Simulation summary

- TiIr2Ga (I4/mmm): r2SCAN cell volume per atom 14.3 Å³ per atom
- Pd4GaAl3 (R3): r2SCAN lattice parameter a 6.891 angstrom, unit-cell edge length c 8.437 angstrom
- H2MnP2O7 (C2/c), Si-for-P substitution (Si(P)), site fraction 1/8: HSE06 (remark: doubtful: it includes the strain energy of another functional's geometry) substitutional energy -0.18 eV
- BaYb2NiO5, thin (100)-oriented layer, thickness of about 7 Å, with substitution of the outermost Ni by Co: PBEsol work function 3.13 eV
- MgBi2F12 (P-1), sheet, 1 layer: PET-MAD-S 1.6+D3(BJ) (machine-learned potential) energy of cleavage 0.32 J m-2
- FeAu4, thin (101)-oriented layer, t_film ≈ 8 Å, surface ∥ parent {551}_cubic, outermost Au → Hg: PBEsol mean nearest-neighbour distance 2.687 angstrom, thickness between the outermost atoms 8.165 angstrom, nearest-neighbour distance from a substitution site to the rest of the slab 2.765 angstrom
- Pd6SnTe2 (P-62m), P-for-Te substitution (P(Te)), site fraction 1/6: PBEsol mean dopant–neighbour distance over the 11 closest atoms 2.767 angstrom, change in average atomic volume 0.723 %
- B2 PdCu (Pm-3m), Ta-for-Cu substitution (Ta(Cu)), site fraction 1/16: r2SCAN+SOC mean density of states in a window of roughly ±0.4 eV centred on E_F 0.388 states/eV per atom
- Pt3Ni2Au (P4/mmm), (110) surface, 5.8 Å film: r2SCAN mean density of states in a window of roughly ±0.2 eV centred on E_F 1.026 states/eV per atom, DOS spin polarization near E_F -43.52 %, highest spin moment of any atom 1.128 μB
- ordered Pb2SnS1.5Se1.5 (Cm): PBEsol Hill shear modulus 27.31 GPa, isotropic Young's modulus in the Voigt–Reuss–Hill (VRH) scheme 69.12 GPa, ν_H 0.266
- Ga4Al4N5As3 (Cm), neutral Al vacancy (V(Al)) (next to 4 N), periodic cell with 32 atoms: r2SCAN (remark: doubtful: a label or description may not fit the structure that was computed) mean density of states in a window of roughly ±0.4 eV centred on E_F 0.110 states/eV per atom
- Ti5Sn3 (P63/mcm), Ta-for-Ti substitution (Ta(Ti)) (15-fold site), site fraction 1/20: r2SCAN substitutional energy 0.87 eV
- V3B2 (P4/mbm): LDA mean density of states in a window of roughly ±0.4 eV centred on E_F 0.402 states/eV per atom
- (001) FeCo2 surface (C2/m), 11.9-Å-thick slab: PBEsol net magnetic moment μ 2.04 Bohr magnetons per atom
- Ca3HfPd4 (P4/mmm), neutral C interstitial, 32-atom cell, from the pure elements: LDA (remark: doubtful: it includes the strain energy of another functional's geometry) formation enthalpy 0.17 eV
- (110) ZrPt8 surface (I4/mmm), 11.9-Å-thick slab: SevenNet-0 (machine-learned potential) E_surf 1.31 J m-2